{"compound": "Li adatom on free-standing 1L 1H-MoS2 with a MoS6 nanopore (one Mo and all six S bonded to it absent)", "system": "where it lands", "method": "r2SCAN+rVV10", "remark": "this method missed its lab check", "magnitude of z relative to the sheet midplane [Å]": 1.05}
{"compound": "C", "space_group": "Fd-3m", "system": "V on C's site, charge -1, 2 unpaired electrons, no free-carrier scattering", "method": "r2SCAN + T-matrix and Boltzmann transport", "remark": "this method missed its lab check on dopants that give free carriers; leaves out scattering by the defect's spin or reorientation", "n_defect for a 10% reduction in κL at 300 K [cm⁻³]": 1.4e+18, "n_defect for a 50% reduction in κL at 300 K [cm⁻³]": 2e+19}